Relaxed structures from a DFT study of these cases:
- an O vacancy with added 2 H near the interface of amorphous La2O3 on amorphous SiO2
- an O vacancy near the interface of amorphous La2O3 on amorphous SiO2

They can include metastable forms and reference structures, such as a clean host or a free molecule. Learned potentials proposed many of the starting structures, and made any amorphous part.

A periodic cell (H2La36O123Si35, charge +4), relaxed in r2SCAN:
196
Lattice="11 0 0 0 11 0 0 0 26.0342" pbc="T T T"
O 0.778 8.116 0.22
O 5.763 8.233 0.297
La 1.311 0.716 0.353
O 4.684 5.889 0.52
O 7.392 10.872 0.553
La 8.68 2.872 0.727
O 2.786 3.213 0.662
La 10.461 6.116 0.684
O 9.943 0.455 0.798
O 0.141 3.45 0.878
O 2.968 10.18 1.047
La 2.736 7.387 1.245
O 5.943 3.312 1.593
O 8.789 4.971 2.132
O 1.038 6.219 2.444
La 7.205 9.111 2.403
O 5.346 10.714 2.388
O 1.296 0.935 2.784
La 6.498 5.322 2.818
O 8.563 2.044 2.859
O 9.468 8.658 2.907
La 2.755 3.734 3.021
La 10.062 0.064 3.292
La 6.297 1.59 3.431
O 2.884 8.262 3.369
La 3.128 10.631 3.385
O 6.335 7.568 3.943
O 3.79 2.095 4.123
La 9.664 3.915 4.107
O 4.386 5.143 4.114
La 0.231 7.644 4.12
O 7.779 10.512 4.404
O 7.178 4.058 4.589
O 1.167 3.75 4.67
O 0.519 9.924 4.909
La 4.103 7.266 5.044
O 10.213 1.715 5.078
O 10.131 5.812 5.538
La 1.446 1.583 5.572
O 6.15 1.544 5.867
O 1.849 7.406 6.03
La 7.507 8.629 5.966
O 3.13 10.727 5.978
La 5.347 3.764 6.103
La 8.378 1.121 6.34
La 1.344 5.159 6.558
O 5.412 8.209 6.818
La 1.472 9.469 7.04
O 3.696 5.177 7.281
La 4.918 10.953 7.44
O 1.624 2.808 7.557
O 8.789 3.087 7.601
O 7.372 10.419 7.621
La 8.855 5.624 7.701
O 8.922 7.981 7.697
O 6.455 5.054 7.924
O 10.793 0.159 7.998
O 5 2.247 8.377
O 0.037 5.135 8.449
O 3.297 9.551 8.63
La 4.844 6.732 8.675
La 10.659 2.491 8.987
La 9.252 9.832 9.145
La 3.194 3.477 9.197
La 7.093 3.071 9.276
O 8.78 1.384 10.065
O 8.698 4.787 10.098
O 2.936 5.988 10.091
La 0.62 5.897 10.501
O 0.181 8.492 10.531
O 1.162 3.469 10.58
La 2.353 9.678 10.738
O 2.934 1.151 10.812
H 3.891 1.065 10.947
O 6.042 6.668 10.888
O 8.445 9.76 11.391
O 4.086 3.774 11.502
O 6.637 2.893 11.633
O 3.979 8.451 11.654
La 6.271 8.818 11.799
La 7.929 5.301 12.137
O 5.729 0.113 12.261
La 8.325 1.123 12.26
La 3.978 6.204 12.284
La 2.001 2.692 12.544
Si 5.346 3.401 12.467
O 10.376 6.26 12.728
La 10.136 8.754 12.723
O 0.105 1.481 12.871
O 1.715 5.152 12.943
O 1.406 9.588 12.986
O 5.747 4.782 13.189
O 8.848 3.356 13.255
O 7.887 7.628 13.347
O 4.697 2.248 13.461
Si 5.01 0.64 13.6
Si 0.441 5.669 13.818
O 3.539 10.99 13.889
O 9.625 10.713 13.966
O 5.549 7.868 14.175
Si 10.744 0.82 14.325
Si 2.176 10.153 14.277
Si 9.48 3.472 14.732
O 10.774 4.493 14.704
H 4.841 8.197 14.747
O 6.125 0.438 14.768
O 0.934 6.904 14.8
Si 7.125 7.781 14.763
O 1.133 0.204 14.997
O 2.689 8.858 15.149
O 10.063 2.026 15.221
O 3.493 6.292 15.304
O 7.413 9.205 15.45
Si 2.255 7.363 15.634
O 8.298 4.072 15.693
O 7.429 6.572 15.758
Si 6.689 10.549 16.006
O 5.657 4.726 16.152
Si 7.241 5.086 16.401
Si 4.206 5.346 16.504
O 3.094 4.215 16.842
O 7.761 0.372 16.857
O 5.383 10.126 16.855
O 2.08 7.401 17.236
O 0.942 2.809 17.677
O 4.412 6.363 17.75
O 7.599 5.132 17.981
Si 2.37 3.447 18.083
Si 8.259 1.131 18.189
O 9.865 1.301 18.172
O 7.54 2.574 18.291
Si 3.289 7.386 18.345
Si 5.17 9.818 18.434
O 3.4 2.299 18.554
O 3.912 8.839 18.558
Si 10.755 2.523 18.756
O 9.77 3.811 18.927
Si 8.149 3.937 18.931
O 6.562 9.147 18.966
O 4.839 0.184 19.233
O 1.961 4.462 19.283
O 7.855 0.336 19.528
Si 3.731 1.242 19.731
O 2.784 6.863 19.76
Si 7.589 9.834 20.022
O 2.397 0.446 20.191
O 0.393 2.144 20.206
O 9.03 9.123 20.243
O 7.622 4.109 20.449
Si 2.451 5.447 20.453
Si 1.085 0.926 21.028
O 4.326 2.106 20.98
O 3.769 4.758 21.083
O 0.392 8.194 21.139
O 10.982 10.764 21.172
Si 10.256 9.334 21.302
O 6.731 9.892 21.391
O 1.401 5.83 21.64
Si 4.326 3.465 21.843
Si 7.375 3.833 22.003
Si 1.33 7.372 22.17
O 2.902 7.867 22.277
O 5.797 3.814 22.384
O 1.657 1.418 22.468
O 7.95 2.393 22.518
O 9.562 9.22 22.762
O 7.976 5.069 22.85
Si 6.298 9.902 22.904
O 3.475 3.237 23.224
O 4.762 9.488 23.238
Si 3.833 8.18 23.538
O 6.411 0.39 23.55
Si 2.447 2.046 23.718
O 0.754 7.649 23.665
Si 7.504 1.579 23.85
O 7.177 8.844 23.753
Si 8.765 8.601 23.991
O 4.784 6.986 24.09
Si 8.226 5.598 24.34
O 8.999 7.033 24.286
O 8.8 0.871 24.549
O 1.303 2.792 24.646
O 0.856 10.256 24.649
O 3.335 1.148 24.741
O 2.909 8.567 24.829
Si 1.209 8.734 24.821
O 6.856 2.547 24.958
O 9.142 4.666 25.238
O 6.82 5.856 25.185
O 9.158 9.315 25.389
Si 5.55 6.843 25.541
La 4.907 3.65 25.605
O 1.542 5.377 25.738
Si 8.826 10.839 25.843
Si 1.418 3.803 25.965
La 4.882 10.547 25.983

A periodic cell (H2La36O123Si35, charge +2), relaxed in r2SCAN:
196
Lattice="11 0 0 0 11 0 0 0 26.0342" pbc="T T T"
O 5.832 8.167 0.236
O 4.758 5.805 0.271
O 0.962 8.189 0.328
La 1.392 0.842 0.388
O 7.476 10.906 0.559
O 2.83 3.318 0.723
O 10.033 0.463 0.81
La 8.801 2.995 0.762
La 10.378 6.422 0.832
O 0.247 3.369 0.935
O 3.044 10.401 1.029
La 2.844 7.166 1.375
O 6.12 3.209 1.492
O 8.786 4.942 2.2
La 7.333 8.982 2.288
O 5.408 10.665 2.335
O 0.994 6.115 2.508
O 9.532 8.177 2.485
La 6.352 5.303 2.68
O 1.392 0.93 2.923
O 8.697 2.064 2.9
La 2.333 4.013 3.068
O 3.983 5.661 3.134
La 10.161 0.082 3.287
La 6.532 1.497 3.339
O 2.718 8.411 3.353
La 3.244 10.625 3.367
O 6.391 7.483 3.815
O 7.941 10.388 4.116
La 0.049 7.425 4.235
La 9.428 4.003 4.307
O 6.883 3.923 4.434
O 3.51 2.712 4.626
O 0.864 4.187 4.928
O 10.353 1.738 4.993
La 4.087 7.3 4.952
O 10.774 9.595 5.121
O 9.315 6.21 5.501
O 6.204 1.291 5.68
La 1.535 1.864 5.657
La 7.691 8.405 5.816
O 2.902 10.768 5.873
La 5.273 3.502 6.112
O 1.694 7.459 6.09
La 8.621 0.971 6.314
O 4.01 5.531 6.491
O 5.473 8.393 6.503
La 1.226 9.576 6.927
La 1.688 5.265 6.963
La 5.093 10.723 7.254
O 7.517 10.348 7.4
O 8.804 3.015 7.496
O 1.609 2.86 7.763
La 8.772 5.594 7.844
O 10.592 0.217 7.919
O 8.42 7.834 8.045
O 6.376 4.836 8.069
O 4.991 2.035 8.204
O 10.977 5.342 8.564
H 6.607 8.822 8.645
O 3.087 9.75 8.648
La 4.957 6.549 8.694
H 3.647 9.112 9.146
La 10.556 2.615 9.156
La 7.052 2.834 9.216
O 2.916 5.405 9.185
La 9.122 9.832 9.222
O 5.876 8.987 9.269
La 3.207 2.932 9.48
O 8.724 1.27 10.086
O 8.632 4.435 10.087
La 0.993 5.924 10.507
O 0.02 8.798 10.526
O 1.04 3.618 10.738
La 1.983 10.024 10.849
O 2.514 1.246 10.96
O 5.918 6.444 11.052
O 6.453 2.714 11.541
O 8.341 9.743 11.469
La 6.206 8.746 11.625
O 3.981 3.844 11.672
La 7.894 5.213 12.069
La 8.2 1.024 12.306
O 5.757 10.95 12.448
Si 5.275 3.279 12.489
La 1.884 2.661 12.671
O 10.51 6.273 12.662
La 4.158 6.126 12.775
La 10.025 8.709 12.766
O 10.947 1.423 12.873
O 1.839 5.181 13.082
O 1.33 9.543 13.07
O 8.736 3.288 13.239
O 5.854 4.55 13.299
O 7.96 7.492 13.286
O 4.592 2.135 13.456
Si 4.94 0.547 13.687
Si 0.479 5.671 13.821
O 5.503 7.695 13.897
O 3.463 10.905 13.95
O 9.533 10.663 14.058
Si 10.633 0.799 14.346
Si 2.079 10.137 14.36
O 10.747 4.433 14.584
Si 6.972 7.713 14.571
Si 9.417 3.464 14.684
O 5.972 0.504 14.942
O 0.88 6.835 14.931
O 1.056 0.253 15.012
O 9.976 2.031 15.236
O 7.262 9.18 15.225
O 2.493 8.893 15.318
O 3.455 6.318 15.408
O 8.282 4.137 15.65
O 7.317 6.612 15.718
Si 2.189 7.366 15.74
Si 6.658 10.469 15.983
O 5.618 4.738 16.202
Si 7.213 5.133 16.364
Si 4.204 5.399 16.597
O 7.823 0.246 16.79
O 3.09 4.283 16.965
O 5.463 10.016 16.968
O 2.064 7.382 17.353
O 0.999 2.816 17.725
O 4.439 6.414 17.837
O 7.607 5.117 17.949
Si 8.309 1.081 18.078
O 9.918 1.274 18.105
O 7.589 2.531 18.176
Si 2.401 3.469 18.183
Si 3.294 7.413 18.428
Si 5.21 9.788 18.536
O 3.463 2.328 18.602
Si 10.773 2.494 18.743
O 3.906 8.866 18.682
O 9.781 3.778 18.887
Si 8.159 3.894 18.862
O 6.561 9.1 19.151
O 4.901 0.196 19.279
O 7.916 0.318 19.437
O 1.978 4.425 19.432
Si 3.818 1.275 19.774
O 2.779 6.869 19.831
Si 7.655 9.874 20.068
O 2.477 0.505 20.25
O 0.38 2.115 20.207
O 9.09 9.148 20.291
O 7.644 4.034 20.395
Si 2.513 5.458 20.548
O 4.441 2.15 20.999
Si 1.142 0.962 21.058
O 3.9 4.815 21.076
O 0.396 8.149 21.225
O 0.106 10.743 21.185
Si 10.322 9.351 21.347
O 6.885 10.115 21.463
Si 4.443 3.52 21.849
O 1.522 5.848 21.784
Si 7.489 3.796 21.975
Si 1.395 7.411 22.266
O 2.937 7.993 22.282
O 5.916 3.842 22.4
O 1.681 1.515 22.489
O 8.039 2.333 22.458
O 8.191 4.986 22.809
O 9.633 9.347 22.805
Si 6.371 10.026 22.946
O 3.538 3.324 23.191
O 4.827 9.594 23.185
Si 3.922 8.274 23.51
O 6.447 0.489 23.654
Si 2.498 2.16 23.723
O 0.87 7.72 23.767
O 7.24 8.946 23.774
Si 7.629 1.621 23.863
O 4.909 7.068 23.934
Si 8.827 8.663 23.991
O 9.076 7.086 24.131
Si 8.376 5.621 24.279
O 8.902 0.844 24.527
O 1.377 2.937 24.644
O 3.406 1.286 24.743
O 0.998 10.312 24.718
O 7.082 2.689 24.917
O 3.073 8.623 24.865
Si 1.37 8.795 24.929
O 6.939 5.895 25.039
O 9.296 4.812 25.287
Si 5.635 6.822 25.39
O 9.225 9.311 25.422
La 4.968 3.533 25.608
O 1.517 5.475 25.859
Si 8.912 10.861 25.859
Si 1.456 3.897 26.012
La 4.947 10.514 26.004

A periodic cell (H2La36O123Si35, charge +2), relaxed in r2SCAN:
196
Lattice="11 0 0 0 11 0 0 0 26.0342" pbc="T T T"
La 4.871 10.48 0.044
O 4.713 5.793 0.279
O 5.843 8.142 0.284
La 1.301 0.861 0.366
O 0.943 8.159 0.397
O 7.395 10.866 0.586
O 2.754 3.42 0.663
O 9.959 0.432 0.827
La 8.695 2.964 0.754
La 10.255 6.443 0.844
O 0.155 3.271 0.898
O 2.98 10.518 1.085
La 2.728 6.898 1.423
O 6.029 3.201 1.496
O 8.695 4.985 2.139
La 7.243 8.997 2.38
O 5.337 10.586 2.457
O 0.801 6.037 2.554
O 9.499 8.352 2.599
La 6.327 5.274 2.72
O 1.376 1.125 2.947
O 8.566 2.054 2.863
La 2.502 3.599 3.08
O 3.956 5.545 3.197
La 10.054 0.119 3.289
O 2.63 8.27 3.334
La 6.316 1.543 3.409
La 3.063 10.585 3.437
O 6.355 7.475 3.907
O 4.032 2.393 4.209
La 9.575 3.997 4.169
La 0.194 7.623 4.154
O 7.934 10.352 4.34
O 6.957 4.023 4.526
O 1.082 3.773 4.909
O 0.384 9.937 4.887
O 10.129 1.749 5.039
La 4.013 7.199 4.962
O 9.989 5.839 5.589
O 6.202 1.357 5.818
La 1.252 1.601 5.801
La 7.479 8.557 5.926
O 2.998 10.79 5.96
La 5.256 3.535 6.109
O 1.744 7.443 6.065
La 8.421 1.057 6.404
O 3.824 5.4 6.516
O 5.311 8.313 6.645
La 1.423 5.21 6.757
La 1.33 9.481 7.049
La 4.856 10.773 7.437
O 8.735 3.095 7.587
O 7.376 10.322 7.561
O 1.545 2.878 7.748
La 8.794 5.636 7.736
O 8.902 7.973 7.735
O 10.646 0.291 7.837
O 6.361 5.022 8.012
O 4.941 2.17 8.272
O 10.911 5.224 8.56
O 2.996 9.789 8.646
La 4.884 6.712 8.653
H 6.584 9.279 8.679
La 10.531 2.672 9.161
La 9.244 9.853 9.159
La 7.005 3.017 9.258
La 3.149 3.132 9.44
O 2.879 5.67 9.414
O 5.956 8.94 9.356
O 8.707 1.348 10.06
O 8.579 4.621 10.109
O 0.174 8.792 10.44
La 0.861 5.991 10.461
O 1.001 3.688 10.741
La 2.228 10.06 10.754
O 2.506 1.337 10.87
O 5.902 6.467 11.089
H 3.739 8.233 11.407
O 8.444 9.754 11.402
O 6.498 2.766 11.594
O 4.003 3.85 11.673
La 6.303 8.753 11.665
La 7.896 5.253 12.135
La 8.234 1.054 12.258
O 5.772 10.97 12.387
Si 5.285 3.297 12.516
La 1.878 2.691 12.621
La 4.174 6.153 12.718
O 10.498 6.302 12.676
La 10.115 8.751 12.71
O 10.959 1.396 12.814
O 1.841 5.232 13.036
O 1.424 9.48 13.006
O 8.776 3.296 13.232
O 5.824 4.575 13.342
O 8.008 7.566 13.288
O 4.604 2.131 13.456
Si 4.974 0.545 13.652
Si 0.492 5.692 13.811
O 5.548 7.687 13.899
O 3.514 10.864 13.888
O 9.561 10.651 14.036
Si 10.668 0.785 14.3
Si 2.128 10.103 14.305
O 10.78 4.439 14.571
Si 7.012 7.719 14.582
Si 9.457 3.457 14.679
O 1.101 0.229 14.934
O 6.018 0.481 14.895
O 0.901 6.844 14.926
O 10.042 2.022 15.202
O 2.536 8.882 15.296
O 7.275 9.161 15.29
O 3.478 6.305 15.404
O 8.314 4.102 15.658
O 7.375 6.573 15.678
Si 2.218 7.361 15.732
Si 6.664 10.475 15.992
O 5.643 4.735 16.216
Si 7.242 5.113 16.36
Si 4.222 5.393 16.601
O 7.818 0.259 16.804
O 3.105 4.279 16.972
O 5.439 10.07 16.96
O 2.078 7.382 17.342
O 0.981 2.841 17.726
O 4.445 6.411 17.843
O 7.627 5.116 17.947
Si 8.303 1.085 18.097
O 9.91 1.285 18.107
O 7.579 2.533 18.19
Si 2.391 3.48 18.186
Si 3.299 7.414 18.428
Si 5.198 9.808 18.527
O 3.429 2.32 18.611
O 3.905 8.871 18.667
Si 10.766 2.501 18.751
O 9.771 3.778 18.92
Si 8.149 3.894 18.879
O 6.555 9.12 19.128
O 4.884 0.203 19.29
O 1.971 4.444 19.43
O 7.918 0.323 19.46
Si 3.788 1.269 19.783
O 2.776 6.885 19.835
Si 7.629 9.878 20.082
O 0.379 2.108 20.207
O 2.455 0.482 20.257
O 9.055 9.14 20.326
O 7.609 4.029 20.402
Si 2.5 5.475 20.553
O 4.397 2.151 21.008
Si 1.121 0.946 21.063
O 3.886 4.826 21.08
O 0.074 10.737 21.193
O 0.358 8.142 21.276
Si 10.288 9.348 21.38
O 6.824 10.102 21.462
O 1.506 5.851 21.79
Si 4.406 3.522 21.854
Si 7.454 3.781 21.982
Si 1.361 7.401 22.311
O 2.899 7.991 22.325
O 5.882 3.823 22.41
O 1.656 1.497 22.493
O 8.009 2.319 22.465
O 8.153 4.973 22.811
O 9.601 9.357 22.839
Si 6.317 10.024 22.952
O 3.487 3.338 23.188
O 4.776 9.599 23.21
O 6.39 0.49 23.646
Si 3.883 8.278 23.551
Si 2.449 2.174 23.726
O 0.849 7.689 23.82
O 7.195 8.947 23.776
Si 7.58 1.605 23.865
O 4.879 7.079 23.969
Si 8.776 8.654 24.004
O 9.021 7.076 24.125
Si 8.331 5.606 24.283
O 8.829 0.813 24.556
O 1.302 2.946 24.615
O 3.349 1.313 24.762
O 0.947 10.27 24.762
O 7.03 2.681 24.909
O 3.048 8.621 24.919
O 6.893 5.87 25.043
Si 1.342 8.761 24.996
O 9.252 4.8 25.289
Si 5.607 6.816 25.422
O 9.162 9.277 25.451
La 4.921 3.53 25.585
O 1.306 5.477 25.849
Si 8.832 10.825 25.889
Si 1.326 3.896 25.994

A periodic cell (H2La36O123Si35, charge +2), relaxed in r2SCAN:
196
Lattice="11 0 0 0 11 0 0 0 26.0342" pbc="T T T"
La 4.888 10.494 0.041
O 4.711 5.8 0.27
O 5.82 8.156 0.284
La 1.34 0.853 0.37
O 0.939 8.16 0.369
O 2.771 3.363 0.618
O 7.419 10.877 0.564
O 9.975 0.47 0.816
La 8.728 2.97 0.755
La 10.294 6.413 0.829
O 0.177 3.309 0.882
O 2.987 10.432 1.072
La 2.773 6.992 1.382
O 5.987 3.219 1.508
O 8.737 4.945 2.135
La 7.281 9.022 2.369
O 5.34 10.647 2.436
O 0.898 6.054 2.508
O 9.484 8.214 2.515
La 6.346 5.332 2.698
O 1.406 1.101 2.871
O 8.564 2.066 2.9
La 2.479 3.727 3.008
O 3.985 5.556 3.22
La 10.115 0.17 3.288
O 2.693 8.268 3.329
La 6.329 1.595 3.388
La 3.09 10.548 3.43
O 6.347 7.51 3.877
La 0.2 7.618 4.098
La 9.565 3.993 4.19
O 7.997 10.333 4.288
O 3.711 2.448 4.455
O 6.871 4.08 4.494
O 1.012 3.864 4.777
O 0.452 9.907 4.775
O 10.265 1.736 5.042
La 4.007 7.184 5.002
La 1.517 1.672 5.627
O 9.969 5.857 5.569
O 6.274 1.482 5.709
La 7.518 8.539 5.899
O 1.715 7.439 5.998
O 3.049 10.711 6
La 5.223 3.554 6.149
La 8.442 1.089 6.324
O 5.343 8.299 6.631
La 1.338 5.218 6.651
O 3.749 5.432 6.678
La 1.314 9.505 6.989
O 7.451 10.345 7.41
O 1.618 2.862 7.636
O 8.757 3.089 7.594
La 4.951 10.531 7.631
O 8.898 7.943 7.715
La 8.784 5.622 7.764
O 10.634 0.198 7.959
O 6.375 5.031 8.018
O 4.998 2.155 8.315
O 10.957 5.179 8.506
O 2.971 9.504 8.63
La 4.898 6.835 8.704
La 10.588 2.508 9.04
La 9.082 9.811 9.121
La 7.027 3.048 9.278
La 3.159 3.066 9.383
O 5.777 9.005 9.402
O 8.692 1.381 10.062
O 8.59 4.748 10.134
O 2.976 5.943 10.051
La 0.682 5.915 10.506
O 0.114 8.617 10.532
O 2.474 1.23 10.729
O 0.999 3.577 10.659
La 2.167 9.914 10.691
O 5.873 6.516 11.033
O 8.448 9.79 11.428
La 6.236 8.853 11.527
O 6.551 2.826 11.65
O 4 3.698 11.599
H 3.792 8.445 11.69
La 7.849 5.265 12.159
La 8.266 1.077 12.265
La 3.984 6.075 12.292
O 5.792 0.044 12.391
La 1.861 2.587 12.524
Si 5.284 3.307 12.529
O 10.398 6.257 12.739
La 10.089 8.739 12.707
O 10.924 1.379 12.85
O 1.725 5.119 13.012
O 1.399 9.532 12.992
O 8.787 3.328 13.269
O 5.694 4.675 13.273
O 7.874 7.571 13.293
O 4.644 2.167 13.525
Si 4.996 0.577 13.667
Si 0.433 5.644 13.838
O 3.531 10.896 13.905
O 5.491 7.793 14.099
O 9.565 10.619 14.089
Si 10.659 0.764 14.341
Si 2.139 10.122 14.282
Si 9.438 3.448 14.729
O 10.729 4.466 14.704
Si 7.07 7.748 14.669
H 4.803 8.085 14.713
O 6.051 0.458 14.902
O 0.903 6.848 14.881
O 1.111 0.222 14.957
O 10.023 2.005 15.234
O 2.606 8.857 15.214
O 3.484 6.32 15.368
O 7.337 9.161 15.393
O 8.265 4.054 15.704
O 7.378 6.556 15.709
Si 2.214 7.355 15.688
Si 6.677 10.492 16.031
O 5.627 4.726 16.213
Si 7.22 5.088 16.39
Si 4.2 5.391 16.563
O 7.79 0.281 16.876
O 3.071 4.294 16.943
O 5.412 10.044 16.933
O 2.071 7.416 17.299
O 0.963 2.845 17.73
O 4.429 6.421 17.799
O 7.602 5.127 17.973
O 9.893 1.3 18.147
Si 8.288 1.105 18.164
Si 2.382 3.48 18.164
O 7.56 2.548 18.25
Si 3.285 7.418 18.396
Si 5.191 9.807 18.512
O 3.433 2.322 18.564
O 3.903 8.867 18.665
Si 10.759 2.521 18.771
O 9.763 3.8 18.938
Si 8.141 3.917 18.91
O 6.568 9.137 19.083
O 4.884 0.21 19.26
O 1.982 4.43 19.424
O 7.913 0.337 19.526
Si 3.786 1.281 19.748
O 2.758 6.877 19.797
Si 7.628 9.862 20.08
O 2.452 0.496 20.217
O 0.379 2.127 20.223
O 9.059 9.128 20.3
O 7.601 4.073 20.426
Si 2.506 5.474 20.537
Si 1.124 0.943 21.046
O 4.398 2.168 20.968
O 3.897 4.84 21.071
O 0.373 8.144 21.248
O 0.073 10.733 21.158
Si 10.293 9.342 21.354
O 6.801 10.016 21.453
Si 4.402 3.525 21.839
O 1.512 5.854 21.771
Si 7.446 3.807 22
Si 1.373 7.405 22.289
O 2.916 7.985 22.308
O 5.872 3.816 22.423
O 1.672 1.459 22.481
O 8.026 2.355 22.473
O 8.126 5.015 22.82
O 9.601 9.347 22.811
Si 6.327 10.012 22.956
O 3.476 3.325 23.163
O 4.785 9.599 23.229
Si 3.893 8.27 23.544
O 6.416 0.497 23.603
Si 2.456 2.149 23.71
O 0.847 7.699 23.791
O 7.213 8.958 23.8
Si 7.596 1.614 23.859
O 4.9 7.075 23.957
Si 8.798 8.666 24.005
O 9.04 7.087 24.149
Si 8.336 5.623 24.295
O 8.852 0.825 24.535
O 1.301 2.921 24.589
O 3.368 1.297 24.743
O 0.968 10.277 24.74
O 7.037 2.668 24.921
O 3.046 8.594 24.904
Si 1.344 8.765 24.97
O 6.91 5.89 25.076
O 9.258 4.787 25.272
Si 5.61 6.827 25.421
O 9.206 9.305 25.435
La 4.929 3.539 25.57
O 1.378 5.468 25.808
Si 8.858 10.847 25.873
Si 1.355 3.89 25.954

A periodic cell (H2La36O123Si35, charge +2), relaxed in r2SCAN:
196
Lattice="11 0 0 0 11 0 0 0 26.0342" pbc="T T T"
Si 1.365 3.869 0.037
O 4.58 5.766 0.044
La 4.885 10.464 0.007
O 5.741 8.098 0.268
O 0.923 8.175 0.328
La 1.33 0.839 0.448
O 7.407 10.847 0.532
La 8.709 2.946 0.741
O 9.96 0.459 0.807
O 2.743 3.335 0.787
La 10.348 6.382 0.808
O 0.124 3.313 0.924
O 3.01 10.412 1.078
La 2.808 7.042 1.327
O 6.064 3.242 1.533
O 8.775 4.99 2.12
La 7.25 9.003 2.352
O 5.377 10.587 2.4
O 0.903 6.079 2.53
O 9.525 8.418 2.63
La 6.47 5.305 2.744
O 1.299 0.898 2.914
O 8.584 2.041 2.864
O 4.105 5.733 2.916
La 2.731 3.846 3.212
La 10.044 0.033 3.274
La 6.314 1.55 3.402
O 2.672 8.294 3.354
La 3.159 10.601 3.424
O 6.417 7.487 3.918
O 3.926 2.155 4.097
La 9.711 3.925 4.087
La 0.217 7.596 4.137
O 7.877 10.356 4.297
O 6.929 3.997 4.535
O 1.025 3.725 4.766
La 4.014 7.149 4.877
O 0.328 9.852 4.941
O 10.186 1.689 5.05
La 1.382 1.558 5.61
O 10.023 5.757 5.577
O 3.553 4.982 5.673
O 6.157 1.349 5.801
La 7.476 8.553 5.896
O 1.799 7.376 6.075
O 2.992 10.746 6.089
La 5.294 3.524 6.187
La 8.388 1.096 6.325
O 5.276 8.313 6.635
La 1.343 5.14 6.682
La 1.308 9.431 7.03
O 7.446 10.343 7.434
La 4.976 10.67 7.544
O 1.587 2.779 7.631
O 8.677 3.051 7.687
La 8.69 5.589 7.676
O 8.906 7.921 7.685
O 6.216 4.96 7.944
O 10.595 0.196 7.964
O 5.005 2.072 8.363
O 10.768 5.069 8.538
La 4.54 7.213 8.713
O 3.046 9.226 8.653
La 10.594 2.46 9.027
O 2.708 5.554 9.005
La 9.065 9.779 9.104
La 3.155 3.101 9.329
La 6.969 3.06 9.327
O 5.823 9.103 9.455
O 8.717 1.423 10.145
O 8.214 4.979 10.179
La 0.821 5.918 10.325
H 6.446 5.94 10.383
O 0.119 8.639 10.514
O 1.036 3.6 10.669
La 2.178 9.864 10.68
O 2.544 1.209 10.761
O 5.825 6.455 10.941
La 6.248 8.89 11.539
O 8.456 9.764 11.451
O 4.077 3.868 11.607
O 6.607 2.825 11.717
La 8.31 1.046 12.302
La 8.042 5.199 12.328
O 5.825 0.042 12.439
La 1.926 2.547 12.491
Si 5.33 3.357 12.53
La 4.005 6.062 12.723
O 10.463 6.211 12.733
La 10.148 8.721 12.678
O 10.997 1.394 12.933
O 1.438 9.583 12.996
O 1.835 5.122 13.067
O 8.891 3.263 13.322
O 5.802 4.684 13.34
O 7.879 7.551 13.312
O 4.628 2.203 13.477
Si 5.02 0.624 13.687
Si 0.5 5.627 13.839
O 3.574 10.923 13.97
O 9.627 10.596 14.104
O 5.495 7.797 14.161
Si 2.181 10.126 14.303
Si 10.714 0.741 14.399
O 10.816 4.439 14.716
Si 7.101 7.777 14.694
H 4.856 8.237 14.743
Si 9.53 3.418 14.788
O 6.084 0.562 14.923
O 0.941 6.843 14.886
O 1.148 0.176 15.036
O 2.673 8.826 15.191
O 10.075 1.975 15.318
O 3.51 6.287 15.384
O 7.328 9.221 15.361
O 8.337 4.107 15.694
O 7.415 6.601 15.749
Si 2.244 7.348 15.703
Si 6.697 10.557 16.032
O 5.685 4.741 16.229
Si 7.28 5.117 16.408
Si 4.248 5.374 16.599
O 7.833 0.301 16.884
O 5.423 10.11 16.921
O 3.127 4.271 16.968
O 2.103 7.408 17.307
O 0.986 2.841 17.748
O 4.467 6.429 17.808
O 7.663 5.155 17.984
Si 8.313 1.127 18.182
O 9.92 1.298 18.208
O 7.604 2.581 18.227
Si 2.401 3.481 18.19
Si 3.32 7.425 18.407
Si 5.205 9.837 18.5
O 3.44 2.328 18.62
O 3.926 8.883 18.631
Si 10.793 2.526 18.809
Si 8.181 3.935 18.924
O 9.801 3.809 18.963
O 6.588 9.161 19.042
O 4.886 0.215 19.28
O 1.982 4.471 19.408
O 7.88 0.377 19.535
Si 3.794 1.279 19.799
O 2.809 6.888 19.809
Si 7.631 9.883 20.062
O 2.465 0.491 20.274
O 0.426 2.154 20.258
O 9.077 9.176 20.253
O 7.615 4.082 20.424
Si 2.511 5.487 20.545
O 4.412 2.157 21.016
Si 1.141 0.96 21.1
O 3.875 4.819 21.091
O 0.365 8.173 21.21
O 0.069 10.768 21.191
Si 10.287 9.37 21.339
O 6.801 9.98 21.433
O 1.502 5.886 21.756
Si 4.404 3.522 21.878
Si 7.453 3.823 22.002
Si 1.361 7.442 22.26
O 2.896 8.038 22.262
O 5.88 3.841 22.416
O 1.679 1.477 22.536
O 8.036 2.373 22.47
O 8.138 5.03 22.81
O 9.565 9.347 22.778
Si 6.321 10.029 22.936
O 3.49 3.323 23.206
O 4.765 9.653 23.189
Si 3.888 8.31 23.489
O 6.415 0.52 23.554
Si 7.588 1.629 23.849
Si 2.47 2.152 23.774
O 4.934 7.138 23.846
O 0.833 7.737 23.758
O 7.194 8.989 23.81
Si 8.781 8.671 23.99
O 9.027 7.097 24.13
Si 8.326 5.633 24.292
O 8.84 0.836 24.529
O 1.343 2.916 24.685
O 0.988 10.317 24.733
O 3.4 1.305 24.796
O 7.011 2.671 24.912
O 3.043 8.603 24.861
Si 1.338 8.797 24.942
O 6.896 5.901 25.053
O 9.249 4.8 25.271
Si 5.562 6.807 25.333
O 9.218 9.307 25.41
La 4.894 3.495 25.649
O 1.388 5.445 25.862
Si 8.853 10.841 25.855
